DFT results

r²SCAN run on Zr2Pt3Si4 (space group Cmce), (110) surface, 7.6 Å film finished: γ_surf = 1.47 J/m²
GW (G₀W₀@r2SCAN) run on Pd3V2S8 (space group P-3m1), sheet, 2 layers finished: computed band gap = 2.89 eV
GGA-PBEsol run on Zn₃STe₂ (space group C222), cadmium on the zinc site (CdZn) (next to 4 Te), sublattice concentration 1/12 finished: substitution energy E_sub = 0.22 eV
r2SCAN+D3(BJ)-ATM run on Ta-Au-Al compound Ta₂AuAl (space group Immm), platinum on the gold site (PtAu), sublattice concentration 1/9 finished: substitution energy E_sub = -1.05 eV
GGA-PBEsol run on Mg-Nb-Ru-Ir compound MgNbRuIr (space group F4̄3m), neutral magnesium antisite on the niobium site (MgNb), 32-atom host supercell, chemical potentials taken from the elemental phases (remark: doubtful) finished: formation enthalpy = 1.17 eV
r²SCAN run on NiAsO4 (space group I41md), (110) surface, 13.2 Å film finished: mean nearest-neighbour distance = 1.802 Å, film thickness (nucleus to nucleus) = 12.92 Å, minimum interatomic distance = 1.720 Å
AM05 run on CsICl₆ (space group R3̄m) (remark: doubtful) finished: electron band mass = 0.76 mₑ
GGA-PBEsol run on Mg-La-Ag compound Mg₄La₅Ag (space group P4/mmm) finished: electronic density of states near the Fermi level (within about 0.4 eV) = 1.016 states/eV per atom